DFT results

With DFT (PBE), we obtain for Au$_6$InSn in #123 a N(E) within ~0.2 eV of E$_F$ of 0.332 states/eV per atom.

Calculations on PdPt$_3$Si$_4$ in #38 (-1% uniaxial deformation along [010]) with DFT (PBE) yield a N(E) within ~0.2 eV of E$_F$ of 0.146 states/eV per atom.

With LAK, we obtain for CuCd in #221 ((001) plane strained biaxially by +0.5%) a N(E) within ~0.2 eV of E$_F$ of 0.262 states/eV per atom, an average electron speed at the Fermi level of 14.36 10⁵ m/s, a strain energy per atom of 0.319 meV per atom and an average of the two in-plane principal stresses (tension taken as positive) of 0.772 GPa.

Calculations on AgInSb2 in C2/m with DFT (PBE) yield a N(E) within ~0.2 eV of E$_F$ of 0.488 states/eV per atom and an average electron speed at the Fermi level of 9.436 10⁵ m/s.

With DFT (PBEsol), we obtain for FePt in #221 (remark: not the ground state) a N(E) within ~0.2 eV of E$_F$ of 1.409 states/eV per atom, an average electron speed at the Fermi level of 3.148 10⁵ m/s, a spin polarisation in the vicinity of the Fermi level of -80.75 % and a largest on-site spin moment of 2.939 μ_B. When FePt (CuAuI type, P4/mmm) is measured, the ordered moment is 2.8 μB (for Fe, 300 K, ordered, moment parallel to c, neutron diffraction).

With DFT (r2SCAN), we obtain for PtMn in #166 (remark: not the ground state) a N(E) within ~0.2 eV of E$_F$ of 0.680 states/eV per atom, an average electron speed at the Fermi level of 5.160 10⁵ m/s, a spin polarisation in the vicinity of the Fermi level of -54.62 %, a Hill shear modulus of 57.91 GPa, a VRH-averaged elastic modulus E of 155.8 GPa and a largest on-site spin moment of 3.931 μ_B. In experiments on PtMn (tetragonal, P4/mmm), the ordered moment is 4.3 μB (for Mn, 290 K).

Calculations on Ca2RuSnO6 in P4/mmm with SCAN (remark: doubtful: a missing or small moment may come from starting with too little spin, or none) yield a N(E) within ~0.2 eV of E$_F$ of 0.450 states/eV per atom and a largest on-site spin moment of 0.000 μ_B.

With DFT (PBEsol), we obtain for Pb2HfRuO6 in P4/mmm a N(E) within ~0.2 eV of E$_F$ of 0.476 states/eV per atom.

With WC, we obtain for Bi3ZnN in Pm-3m a N(E) within ~0.2 eV of E$_F$ of 0.523 states/eV per atom.

Calculations on Rb$_2$WCl$_6$ in #225 (P = 2 GPa) with DFT-LDA yield a N(E) within ~0.2 eV of E$_F$ of 1.112 states/eV per atom.

Calculations on TiW$_2$Ta$_2$ in #8 with DFT (PBE) yield a N(E) within ~0.2 eV of E$_F$ of 1.103 states/eV per atom.

Calculations on Pb$_2$CuO$_2$Cl$_2$ in #139 (at the lattice parameters of Ca$_2$CuO$_2$Cl$_2$) with DFT (PBE) yield a N(E) within ~0.2 eV of E$_F$ of 0.132 states/eV per atom.